Calculated properties

amorphous SiO2 slab bearing 4.1 OH per square nanometer of surface, band of the umbrella of CH3 bonded to C (mixed with the bend of CH bonded to two C and Ru; C-C stretch of CH bonded to two C and Ru; one mode per cell) at the reacting site before the step O-H* + O-Ru(EtCp)* → (O)2Ru* + EtCpH (earlier: Ru(EtCp)(dmpd) binds at O-H and loses dmpd as Hdmpd; dmpd = 2,4-dimethylpentadienyl), lateral cell size 1.5 nm²
functional: rev-vdW-DF2
remark: such values missed their lab check in r2SCAN+rVV10; one small patch, and a learned potential made the glass
band position (harmonic approximation): 1354 cm-1

gaseous IrF3(NH2), name: amidotrifluoroiridium
functional: G0W0@ωB97X-D3(BJ)//ωB97X-D3(BJ)
remark: not checked against measurements
BE of occupied level 1 (levels counted from the highest, degeneracies grouped): 10.5 eV
BE of occupied level 2 (levels counted from the highest, degeneracies grouped): 10.8 eV
BE of occupied level 3 (levels counted from the highest, degeneracies grouped): 11.6 eV
BE of occupied level 4 (levels counted from the highest, degeneracies grouped): 11.8 eV
BE of occupied level 5 (levels counted from the highest, degeneracies grouped): 11.9 eV
BE of occupied level 6 (levels counted from the highest, degeneracies grouped): 13.4 eV

C in place of Si close to the boundary between the SiO2 film and the 4H-SiC(11-20) substrate, 0.9 Å deep in the 4H-SiC at interface 1, bonded to 3 C atoms and 1 O atoms
functional: hybrid DFT (HSE06)
remark: one site in one model; one charge is only metastable; this method missed its lab check; includes rebonding
fixed-geometry +1 → 0 level above the valence-band edge of 4H-SiC: 1.51 eV
relaxation energy after the vertical transition from charge +1 to 0: 1.78 eV
1D configuration coordinate offset ΔQ, charge states +1/0: 3.9 amu^½ Å

gaseous MeN=CH2, name: N-methylmethanimine
functional: binary-encounter-Bethe (BEB) theory on G0W0 levels//ωB97X-D3(BJ)
remark: not checked against measurements
total ionization cross section at an incident electron energy of 12 eV: 0.234 Å²
total ionization cross section at an incident electron energy of 15 eV: 0.876 Å²
total ionization cross section at an incident electron energy of 20 eV: 2.45 Å²
total ionization cross section at an incident electron energy of 30 eV: 4.97 Å²
total ionization cross section at an incident electron energy of 50 eV: 7.14 Å²
total ionization cross section at an incident electron energy of 70 eV: 7.65 Å²

a-Na2Si2O5, reaction Na-O + NH3 → Na-NH2 + H-O of one molecule with one Na-O bond, one 2.2 Å target bond screened for a low TS and a low product, attacked Na coordinated by 3 O, leaving O coordinated by 1 Si and 2 Na at 87° and 145° to the bond
functional: transition-state theory on r²SCAN+rVV10
remark: not checked against measurements; a learned potential made the glass; other bonds change too; the search is unsure in glasses with a metal; includes a lasting rearrangement of the glass; no tunnelling or back reaction
log10 of the reaction rate per bond in s⁻¹ at 400 °C, in equilibrium with the gas at 1 bar: 3.2
log10 of the reaction rate per bond in s⁻¹ at 900 °C, in equilibrium with the gas at 1 bar: 4.6

H2O on (211)-oriented iridium with a preadsorbed MeCp density of 1.6 × 10¹⁴ cm⁻², simulation cell of 1.82 nm² in the surface plane
functional: RPBE//rev-vdW-DF2
remark: the same calculation in rev-vdW-DF2 missed its lab check on clean surfaces; the clean surface's cell may differ in width
ΔΔE_ads vs. clean surface (positive = weaker binding): 0.13 eV

polar orthorhombic (Pca21) HfO2 with Ba on 6.25% of the cation sites and compensating vacancies on 3.12% of the O sites, (001) film at +2% biaxial strain, one quasi-random Hf30Ba2O62 cell, uniform polarization reversal with oxygen crossing the cation planes, through Pbcm
functional: HSE06 on r²SCAN+rVV10 geometries
calculated VBM–CBM gap (at the transition state): 5.01 eV

elementary step H2O* → OH* + H* on the Al/Cu-terminated η2-CuAl(001) surface, with cell axes ordered b < c < a
functional: harmonic transition-state theory on rev-vdW-DF2
remark: this method missed its lab check on barriers
decadic logarithm of the forward rate coefficient in s⁻¹ at 200 °C: 9.9
decadic logarithm of the forward rate coefficient in s⁻¹ at 300 °C: 10.4
decadic logarithm of the forward rate coefficient in s⁻¹ at 400 °C: 10.7
log10 of the site-normalized backward rate constant in s⁻¹ at unit coverages, 300 °C: 2.0
log₁₀ of the surface reaction probability per collision from the gas phase at 300 °C: 0.0

amorphous Si2N2O with 1.7 NH2, 3.4 OH and 3.4 NH per nm², etch step (*O)SiF3 + HCl(g) → *OH + SiClF3(g) (HCl breaking the last Si-O back bond; once the site has reacted with 2 HF; the site also has a dative bond to *NH2), at the Si that starts bonded to F at 1.64, F at 1.64, F at 1.67, N at 1.75 and O at 1.77 Å, whose 1.77 Å bond breaks, 1.18 nm² cell
functional: rev-vdW-DF2//r²SCAN+rVV10
remark: not checked against measurements; its edge-sharing tetrahedra may be unusually reactive; one patch of a glass that a learned potential made; one site of one small amorphous model; the by-product is still bonded; the reference surface relaxed to a lower form; the surface is metastable, as it has a lower form
reaction energy from separated reactants to adsorbed products: 0.36 eV

the gas-phase ligand exchange TaF5 + GeH4 → TaHF4 + GeH3F
functional: transition-state theory with Eckart tunneling on CCSD(T)//ωB97X-D3(BJ)
remark: not checked against measurements; its basis overbinds saddles with such heavy atoms, so the barrier is probably too low
base-10 logarithm of the limiting high-pressure rate constant k_∞ in cm³ molecule⁻¹ s⁻¹ at 100 °C: -26.7
base-10 logarithm of the limiting high-pressure rate constant k_∞ in cm³ molecule⁻¹ s⁻¹ at 200 °C: -23.7
base-10 logarithm of the limiting high-pressure rate constant k_∞ in cm³ molecule⁻¹ s⁻¹ at 300 °C: -21.8
base-10 logarithm of the limiting high-pressure rate constant k_∞ in cm³ molecule⁻¹ s⁻¹ at 400 °C: -20.4

gaseous CH2Cl2, name: dichloromethane
functional: G0W0@ωB97X-D3(BJ)//ωB97X-D3(BJ)
BE of occupied level 1 (levels counted from the highest, degeneracies grouped): 11.6 eV
BE of occupied level 2 (levels counted from the highest, degeneracies grouped): 12.3 eV
BE of occupied level 3 (levels counted from the highest, degeneracies grouped): 15.4 eV
BE of occupied level 4 (levels counted from the highest, degeneracies grouped): 16.0 eV
BE of occupied level 5 (levels counted from the highest, degeneracies grouped): 17.1 eV

reaction MoO2(acac)2* → MoO2(acac)* + acac* on Mo(110) precovered with 11.4 Si per nm², 1.75 nm² cell, acac: acetylacetonate
functional: RPBE//rev-vdW-DF2
remark: the barrier may be too high, as the path starts above the reactants' lowest state; DFT didn't follow the whole path; it binds differently on the clean surface
TS energy shift, covered minus clean surface, gas-referenced: 2.69 eV

a-InGaZnO (In:Ga:Zn = 2:3:1), O atom (bonded to 2 In and 1 Ga; 3.22 Å from the defect) at an O vacancy holding one H (charge -1; as H on metal; the missing O was bonded to 1 In, 1 Ga and 2 Zn; nearest metals Zn at 1.8 Å, Zn at 1.9 Å, Ga at 2.1 Å, In at 2.4 Å and In at 3.4 Å)
functional: HSE06 on r²SCAN geometries
remark: such values missed their lab check; a learned potential made the glass; metals trap two of the electrons, and in HSE06 such forms are almost never as stable as charge +1
¹⁷O C_Q: 5.86 MHz

rhombohedral zinc indium gallium oxide ZnInGaO4 (space group R3m), Pb at the In position, ordered approximant, net defect charge +1 e
functional: DFT (PBEsol)
Pb–O distance to the 6 nearest O neighbors: 2.20 Å
longitudinal force constant Φ_L(Pb–O) for the 6 O atoms nearest to Pb: 5.5 eV/Å²

bare Pt(111) surface, reaction BH3 → BH2* + H* (dissociative adsorption), 1.07 nm² slab cell
functional: rev-vdW-DF2//r²SCAN+rVV10
remark: not checked against measurements; its electronic state is in doubt; other bonds change too
energy of the product relative to the separated reactants: -2.82 eV

hexagonal La2O3 (space group P-3m1), defect pair of Al at the La position and Sr at the La position, charge 0, spin 1/2, about C1 symmetry, nucleus: Sr with 6 O at 2.39 to 2.81 Å, part of the defect, 5.46 Å from the atom with the most spin
functional: PBEsol on HSE06 geometries
remark: a lower, rearranged state exists; the isotropic part lacks core polarization
a_iso(⁸⁷Sr): 0.59 MHz
b(⁸⁷Sr) (hyperfine convention A∥ = a + 2b): -0.08 MHz

gaseous CuCl(OH), name: chloro(hydroxo)copper
functional: G0W0@ωB97X-D3(BJ)//ωB97X-D3(BJ)
remark: not checked against measurements
BE of occupied level 19 (levels counted from the highest, degeneracies grouped): 24.5 eV
BE of occupied level 20 (levels counted from the highest, degeneracies grouped): 30.7 eV
BE of occupied level 21 (levels counted from the highest, degeneracies grouped): 31.4 eV

perovskite BaTiO3/BaZrO3 (111) superlattice, 1 and 1 cation planes in turn, stress-free, space group Fm-3m, pseudocubic axes a ≤ b ≤ c
functional: PBEsol on r²SCAN+rVV10 geometries
remark: not checked against measurements
mean Born dynamical charge of titanium in the a direction: 6.62 e
average Born effective charge of Ti along the b axis: 6.62 e
mean titanium Born dynamical charge along c: 6.62 e
mean Born dynamical charge of oxygen in the a direction: -3.14 e
average Born effective charge of O along the b axis: -3.14 e
mean oxygen Born dynamical charge along c: -3.14 e

Mo diffusion along the (21-31) twin boundary in hcp Ru
functional: DFT (PBEsol)
remark: the same calculation in r2SCAN missed its lab check
diffusion barrier of the Mo_RuV_Ru pair along [-12-1-3]: 2.03 eV
migration barrier of the pair of substitutional Mo and a vacancy on Ru sites (in the plane, perpendicular to [-12-1-3]): 2.15 eV
energy barrier for Mo interstitial or interstitialcy migration along [-12-1-3]: 1.43 eV
migration barrier of the Mo interstitial or interstitialcy (in the plane, perpendicular to [-12-1-3]): 1.95 eV

MnP-type NiSi (011) twin boundary with Sn in place of Si, 3.01 solutes per nm² of boundary
functional: PBEsol + Landauer transport
remark: the same calculation in r2SCAN missed its lab check on pure metals' clean boundaries; may not be converged
excess specific resistance relative to the clean boundary: 0.21 fΩ m²
resistance-area product: 1.99 fΩ m²
R̄: 53.2 %
G/A (Landauer): 0.2669 ×10¹⁵ S/m²

luzonite Ga0.75Al0.25As (space group P-43m), Rh at the Al position, atomically ordered alloy
functional: hybrid DFT (HSE06)
remark: less sure for a partly filled d or f shell; a charge may not be stable
ε(2−/−) − E_v: 1.63 eV
E_c − ε(2−/−): 0.04 eV

GaN(10-10) passivated with one NH2 group on every outermost Ga and one H atom on every outermost N, band of the wag of NH2 bonded to Ga and Hf (one mode per cell) at the reacting site after the step N-H* + HfCl4 → N-HfCl3* + HCl, lateral cell size 1.0 nm²
functional: DFT (PBEsol)
remark: not checked against measurements; the product may have lower forms; rough, from few k-points
sum of the two in-plane components of the infrared intensity per cell: 170 km/mol

the gas-phase dissociative electron attachment e⁻ + Sn(OH)(iPr-amd) → Sn(iPr-amd)⁻ + OH, iPr-amd: N,N'-diisopropylacetamidinato
functional: B2GP-PLYP-D3(BJ)//ωB97X-D3(BJ)
remark: not checked against measurements
thermochemical threshold at 0 K: 3.77 eV

wurtzite BeO (space group P63mc), vacancy of O, net spin 0 μB at charge -2 and 1 μB at charge -3
functional: HISS
remark: a lower electronic state was found; one charge is never the lowest (negative U); one vibration describes it poorly; such values missed their lab check
electron–phonon coupling strength (Huang–Rhys factor) in charge state -2, from the geometry of charge state -3: 29
effective mode energy in charge state -2, one-dimensional -2/-3 configuration coordinate: 77 meV
electron–phonon coupling strength (Huang–Rhys factor) in charge state -3, from the geometry of charge state -2: 24
effective mode energy in charge state -3, one-dimensional -2/-3 configuration coordinate: 52 meV
spectral width of the emission at T = 0 K (h⁺ capture, initial q = -3): 0.72 eV

(111) surface of β-PbF2, reaction Pb(acac)2* → Pb vacancy + Pb(acac)2(g) at a top Pb atom (originally bonded to 7 F), lateral cell area of 1.35 nm²
functional: RPBE//r²SCAN+rVV10
remark: not checked against measurements; a state may be metastable; may include a rearrangement of the surface; the vacancy's form may be peculiar to r2SCAN+rVV10
etch product desorption energy: 1.19 eV

amorphous Ga-Zn oxide (Ga:Zn = 1:5), Zn atom (bonded to 5 O; 2.60 Å from the defect) at interstitial H (charge -1; as a hydroxyl; nearest metals Ga at 2.4 Å, Zn at 2.6 Å, Zn at 2.7 Å, Zn at 2.8 Å and Zn at 2.8 Å)
functional: DFT (r2SCAN)
remark: such values missed their lab check; a learned potential made the glass; metals trap two of the electrons, and in HSE06 such forms are almost never as stable as charge +1; includes a lasting rearrangement of the glass
C_Q (e²qQ/h) of ⁶⁷Zn: -18.1 MHz
quadrupolar asymmetry: 0.65

monoclinic HfO2 (space group P2_1/c), defect pair of Lu at the Hf position and Ta at the Hf position, charge -1, spin 1/2, about C1 symmetry, nucleus: Ta with 7 O at 2.00 to 2.24 Å, part of the defect and with the most spin
functional: PBEsol on HSE06 geometries
remark: transition-metal guests' couplings missed their lab check; the orbital term is left out, and may be large; the isotropic part lacks core polarization
axial component b of the ¹⁸¹Ta hyperfine tensor (A∥ = A_iso + 2b): -61.4 MHz

amorphous In2O3, O atom (bonded to 3 In; 3.54 Å from the defect) at an O vacancy (charge 0; the missing O was bonded to 4 In; nearest metals In at 1.8 Å, In at 1.9 Å, In at 2.2 Å, In at 2.9 Å and In at 3.5 Å)
functional: HSE06 on r²SCAN geometries
remark: such values missed their lab check; a learned potential made the glass; it may ionize in a larger cell
¹⁷O C_Q: 5.27 MHz

Pca2_1 ZrO2 (101) slab in vacuum (5 cation layers), bulk polarization along c, pristine surfaces
functional: r²SCAN+rVV10
remark: this method missed its lab check; it may have no barrier to the lower form; only metastable
Δd_1,2/d_bulk (cation layers counted from the positive-polarization face): 1.0 %
Δd_2,3/d_bulk (cation layers counted from the positive-polarization face): -6.1 %
Δd_3,4/d_bulk (cation layers counted from the positive-polarization face): -1.0 %
Δd_4,5/d_bulk (cation layers counted from the positive-polarization face): -6.4 %

amorphous In-Ga-Zn oxide (In:Ga:Zn = 1:4:1), Ga atom (neighbours O at 1.84, 1.84, 1.85 and 1.86 Å; nearest metal Zn at 3.02 Å; 2.39 Å from the defect) at interstitial H (charge +1; as a hydroxyl; nearest metals Ga at 2.4 Å, Zn at 2.5 Å, Ga at 3.1 Å, Ga at 3.2 Å and Ga at 3.3 Å)
functional: LAK ΔSCF on r²SCAN geometries
remark: not checked against measurements; a learned potential made the glass; includes a lasting rearrangement of the glass; without the cell's charged background, about 0.2 eV higher per unit of positive charge
Ga 2p core-level binding energy shift relative to the Ga average in the defect-free film: 0.49 eV

shorted capacitor of tetragonal (P4mm) BaTiO3 (001) on SrO-ended SrRuO3(001) and under Pt(001), TiO2-ended film 17 cation planes thick, cubic perovskite SrRuO3 and fcc Pt in-plane matched to the film, abrupt single-domain, down-polarized state reached by spontaneous switching from up
functional: spin-polarized r²SCAN+rVV10 on geometries relaxed without spin
remark: the same calculation in HSE06 missed its lab check; sensitive to spin; a band edge is near the Fermi level in r2SCAN+rVV10, so carriers may spill into the film
electron SBH at the interface on the tail side of the polarization vector: 0.40 eV
electron injection barrier at the electrode to which the polarization points: 0.15 eV
Φ_p (P pointing away from the interface): 1.82 eV
hole SBH at the interface on the head side of the polarization vector: 2.07 eV

reaction NbF5(PH3)(g) → NbF4(PH3)(g) + F(g)
functional: CCSD(T)//ωB97X-D3(BJ)
remark: not checked against measurements
ΔE_diss(0 K): 5.37 eV